Computed values

Q: What does r²SCAN+rVV10//rev-vdW-DF2 give for the reaction Ti(N(CH3)2)2Cl2(g) + 2 SiH3CH3(g) → TiSi2(s) + 2 CH3NCH2(g) + 2 H2(g) + 2 CH4(g) + 2 HCl(g) (remark: this method missed its lab check, putting depositions too far uphill)?
A: The electronic reaction energy ΔEr is 4.12 eV, the reaction free energy at 200 °C with each gas at 1 bar is 0.95 eV, the reaction free energy at 300 °C with each gas at 1 bar is 0.36 eV and the reaction free energy at 400 °C with each gas at 1 bar is -0.24 eV.

Q: What does r²SCAN+rVV10 give for wurtzite Al0.75Sc0.25N with Ca on 4.17% of the cation sites and Hf on 4.17% of the cation sites (stress-free, one quasi-random Al32Sc12Hf2Ca2N48 cell)?
A: The effective coordination number (ECN) of Al is 4.0, the mean bond length at Al sites is 1.907 Å, the effective coordination number (ECN) of Hf is 4.1, the mean bond length at Hf sites is 2.045 Å, the effective coordination number (ECN) of Sc is 4.0 and the mean bond length at Sc sites is 2.082 Å.

Task: estimate the PBEsol (partly with r²SCAN force constants) + T-matrix result for As substituting for O in wurtzite zinc oxide (P6₃mc, #186) (defect charge of -1) (remark: not checked against measurements; the defect's scattering is probably a little low; a weak resonance can come from the cell's size).
Answer: frequency of resonant phonon scattering 1.8 THz

Q: What does PBE0-D3(BJ)//ωB97X-D3(BJ) give for the gas-phase ion-pair formation e⁻ + HfCl4(PH3) → HfCl4⁻ + PH3⁺ + e⁻ (remark: not checked against measurements)?
A: The thermochemical reaction threshold ΔE(0 K) is 9.05 eV.

Q: What does DFT-HSE06 give for P on N's site in ScAl7N8 (Cm) (an ordered alloy, on the 2a site with 4 Al neighbours at a mean 1.94 Å) (remark: the host's gap may be too narrow)?
A: The (2+/+) thermodynamic transition level above the valence band edge is 0.76 eV, the (2+/+) thermodynamic transition level below the conduction band edge is 4.61 eV, the (+/0) thermodynamic transition level above the valence band edge is 1.09 eV and the (+/0) thermodynamic transition level below the conduction band edge is 4.28 eV.

Task: estimate the DFT-r2SCAN result for an O atom (bonded to 4 Zn at 1.87 to 2.17 Å) in amorphous In-Zn-O with In:Zn = 1:3 (defect-free, melt-quenched sample 3) (remark: such values missed their lab check; a learned potential made the glass).
Answer: nuclear quadrupole coupling constant C_Q of ¹⁷O 1.89 MHz and ηQ 0.27

Q: What does DFT-r2SCAN give for the 12 O atoms (those within 4 Å of the defect) at interstitial H (charge -1; as H on metal; nearest metals In at 1.8 Å, In at 2.2 Å, In at 2.8 Å, In at 3.4 Å and In at 3.5 Å) in In₂O₃ in the amorphous phase (remark: not checked against measurements; a learned potential made the glass; usually not the lowest form at this charge; without the cell's charged background, about 0.2 eV higher per unit of positive charge)?
A: The mean initial-state ΔEB(O 1s) relative to the same atoms with no defect is -0.07 eV.

Q: What does r²SCAN on r²SCAN+rVV10 geometries give for a C atom (in a molecule with no bond to the surface; bonded to 3 H and C; 2.9 Å above the adsorbate-free surface's top heavy atom) of intact adsorbed (3-aminopropyl)triethoxysilane on amorphous SiO₂ with 4.1 OH groups/nm² (at a coverage of 0.69/nm²) (remark: one small patch, and a learned potential made the glass; the surface is metastable, as it has a lower form)?
A: The Bader charge on C in the ground state is 0.10 e, the net Bader charge of the core-ionized carbon atom, core-hole charge included is -1.09 e and the Bader electrons gained by the adsorbate upon core-hole creation (overestimates the charge transfer) is 0.04.